Calculated properties

RPBE//rev-vdW-DF2 gives the reaction CH3CH2I* → CH2CH2I* + H* on Rh(111) precovered with 1.3 hfac per nm² (1.57 nm² cell, hfac: hexafluoroacetylacetonate) (remark: the clean surface's cell may differ in width; further bonds break past the saddle) a transition-state energy relative to that on the clean surface, both referenced to the gas phase of 0.69 eV. transition-state theory with Eckart tunneling on CCSD(T)//ωB97X-D3(BJ) predicts that gas-phase ligand exchange between HfH3F and SiH4 to form HfH4 and SiH3F (remark: not checked against measurements; its basis overbinds saddles with such heavy atoms, so the barrier is probably too low) has a log10 k_HPL at 100 °C (k in cm³/molecule/s) of -28.0, a log10 k_HPL at 200 °C (k in cm³/molecule/s) of -24.4, a log10 k_HPL at 300 °C (k in cm³/molecule/s) of -22.2 and a log10 k_HPL at 400 °C (k in cm³/molecule/s) of -20.6. r2SCAN ΔSCF predicts that the Sn_In-v_P associate in zinc-blende InP (charge 0, atom: In with 3 P at 2.59 to 2.71 Å and 1 In at 3.05 Å, 2.1 Å from the defect) (remark: such values missed their lab check, which had only other elements; one k-point can split like atoms by about 0.3 eV) has an In 3d core-level binding energy shift from the defect-free crystal of -0.21 eV, an initial-state contribution to the In 3d core-level shift relative to the perfect crystal of -0.01 eV and a final-state contribution to the In 3d core-level shift relative to the perfect crystal of -0.20 eV. r2SCAN gives a-In-Sn-O (In:Sn = 5:1) containing an H_i defect (charge -1 (hydroxyl), O–In bond lengths 2.13 and 2.14 Å, H to next O 1.81 Å) (remark: a learned potential made the glass; this method's wavenumbers just missed their lab check) a harmonic wavenumber of the O–H stretching mode of 3481 cm^-1, an O–H bond distance of 0.974 Å and a Bader charge on H of 0.59 e. RPBE on r2SCAN geometries gives In_i in amorphous Ta4N (optimized from starting points in the largest free-volume pockets, avg. over sites) (remark: not checked against measurements; a learned potential made the glass) an E_sol (ref. bulk In) of 0.85 eV. r2SCAN gives an In atom (bonded to 6 O; 3.78 Å from the defect) at an O vacancy holding one H (charge -1; as H on metal; the missing O was bonded to 1 In, 1 Ga and 2 Zn; nearest metals Ga at 1.5 Å, Zn at 1.9 Å, In at 2.0 Å, Zn at 2.7 Å and Zn at 2.8 Å) in amorphous In-Ga-Zn-O (In:Ga:Zn = 5:1:6) (remark: not checked against measurements; a learned potential made the glass; it may ionize in a larger cell; metals trap two of the electrons, and in HSE06 such forms are almost never as stable as charge +1; without the cell's charged background, about 0.2 eV higher per unit of positive charge; with the core hole its sign may differ) an In 1s binding energy shift without final-state effects, relative to the In average in the defect-free film of -0.43 eV and an initial-state contribution to the In 1s binding energy shift, referenced to the same atom with no defect present of -0.09 eV. r2SCAN predicts that an O atom (bonded to 3 Ga and 1 Zn; to 2 Ga and 1 Zn without the defect; 3.65 Å from the defect) at an O vacancy holding two H (charge +2; as one H on metal and a hydroxyl; the missing O was bonded to 3 Ga; nearest metals Ga at 1.5 Å, Zn at 2.9 Å, Ga at 3.0 Å, Ga at 3.0 Å and Ga at 3.0 Å) in amorphous In-Ga-Zn oxide (In:Ga:Zn = 1:4:1) (remark: such values missed their lab check; a learned potential made the glass; includes a lasting rearrangement of the glass) has a ¹⁷O quadrupolar coupling constant C_Q of 3.95 MHz and a quadrupolar asymmetry of 0.38. CCSD(T) with measured sublimation enthalpies and rev-vdW-DF2's formation energy of the solid gives the reaction Ni(CH2CHCH2)2(g) + 3 Al(CH3)3(g) + 5/2 H2(g) → NiAl(s) + 2 Al(CH2CHCH2)(CH3)2(g) + 5 CH4(g) a ΔH_298K for the reaction of -4.71 eV. optB88-vdW//rev-vdW-DF2 gives CH3CHCHC(CH3)O* → CH3CCHC(CH3)O* + H* on Al/Cu-terminated η2-CuAl(001) (axes b < c < a) (remark: the same calculation in rev-vdW-DF2 missed its lab check) a transition-state energy relative to the adsorbed reactant of 1.44 eV and a transition-state energy referenced to the vapor-phase reactant of -1.54 eV. HSE06 predicts that the Rh_Ga defect in monoclinic ZnGaInO4 in P2/m, No. 10 (Ga and Zn ordered in rows, charge -1, spin 1/2, about Cs symmetry, nucleus: Rh with 5 O at 2.07 to 2.25 Å, part of the defect and with the most spin) has a net spin within the atom's Voronoi cell of 0.811 electrons, a site-projected net spin of s character (PAW sphere) of 0.008 electrons, an integrated p spin density inside the atomic PAW sphere of 0.010 electrons and a d-orbital spin population in the atom's PAW sphere of 0.721 electrons. transition-state theory on rev-vdW-DF2//r2SCAN+rVV10 gives the reaction O-SiMe2(OMe)* + H2O → O-SiMe2(OH)* + MeOH (co-reactant's ligand exchange; following O-H* + SiMe2(OMe)2 → O-SiMe2(OMe)* + MeOH; the grafted Si is bonded to one O of the surface) on (101) surface of α-cristobalite SiO2 with 4.9 Q³ silanols per nm² (periodic cell with a 1.63 nm² cross section) (remark: r2SCAN+rVV10 missed its lab check on barriers; a higher saddle may lie on the way) a log10 of the gas-surface reaction rate per available site (s⁻¹) at a reactant partial pressure of 1 Torr and 100 °C of -5.7, a log10 of the gas-surface reaction rate per available site (s⁻¹) at a reactant partial pressure of 1 Torr and 200 °C of -4.3, a log10 of the gas-surface reaction rate per available site (s⁻¹) at a reactant partial pressure of 1 Torr and 300 °C of -3.4, a log10 of the gas-surface reaction rate per available site (s⁻¹) at a reactant partial pressure of 1 Torr and 400 °C of -2.7, a log10(k_f/s⁻¹) at 100 °C starting from the adsorbed pre-reaction complex of -3.8 and a log10(k_f/s⁻¹) at 200 °C starting from the adsorbed pre-reaction complex of -0.6. r2SCAN molecular dynamics gives the recoil ejection of HfCl from the surface of a-HfO2 with 6.7 OH per nm², modified by swapping OH for Cl at 6.7 per nm² (kick away from the surface along its normal, on HfCl as a whole incl. bridging ligands, 3 Hf-O, 3 Hf-Cl and 1 Cl-Hf anchoring bonds, Hf 3.66 Å below the topmost atom, 1.19 nm² cell, 0 K) (remark: not checked against measurements; a learned potential made the glass) an estimated outward kinetic energy E_k retained by HfCl4 after ejection by a recoil of 15.86 eV of 1.56 eV, an estimated outward kinetic energy E_k retained by HfCl4 after ejection by a recoil of 16.85 eV of 3.34 eV and an estimated outward kinetic energy E_k retained by HfCl4 after ejection by a recoil of 26.98 eV of 10.66 eV. HSE06//r2SCAN+rVV10 gives α-MoO3(010) (initially bare) at a coverage of 1.5 HBr/nm² (lateral cell area of 1.29 nm²) (remark: the slab may be too thin) a HOMO level of the slab's upper half relative to vacuum of -8.29 eV and an E_CBM − E_vac for the slab's top half of -6.34 eV. PBEsol on HSE06 geometries predicts that La on Zr's site next to La on Zr's site in ZrSiO4 in I41/amd (charge -1, spin 1/2, about Cs symmetry, nucleus: Si with 4 O at 1.60 to 1.62 Å, 1.62 Å from the atom with the most spin) has a net spin within the atom's Voronoi cell of -0.006 electrons. ωB97M-V/C-PCM//B3LYP-D4 predicts that the reaction of HF with Si(OH)F2–GeH3 (model compound for SiGe) that cleaves the Si–Ge linkage in aqueous solution (explicit solvation by 3 further H2O, 1 mol dm⁻³ etchant, by an associative mechanism) (remark: this method missed its lab check; ωB97M-V's barriers for Ge and SiGe are far above those from measured etch rates) has a free energy of activation ΔG_act (25 °C, max. rise from reactants or any prior minimum) of 82.4 kJ/mol and a log₁₀(k_TST/s⁻¹) per bond (25 °C, [etchant] = 1 M) of -1.6. r2SCAN predicts that a Ga atom (bonded to 5 O; 3.29 Å from the defect) at an O vacancy holding one H (charge -1; as H on metal; the missing O was bonded to 1 In and 2 Ga; nearest metals Ga at 1.7 Å, Ga at 1.9 Å, In at 2.2 Å, In at 3.2 Å and Ga at 3.5 Å) in a-InGaO (In:Ga = 1:2) (remark: not checked against measurements; a learned potential made the glass; the structure isn't a minimum in HSE06; metals trap two of the electrons, and in HSE06 such forms are almost never as stable as charge +1; without the cell's charged background, about 0.2 eV higher per unit of positive charge; with the core hole its sign may differ) has a Ga 1s binding energy shift without final-state effects, relative to the Ga average in the defect-free film of 0.01 eV and an initial-state contribution to the Ga 1s binding energy shift, referenced to the same atom with no defect present of 0.01 eV.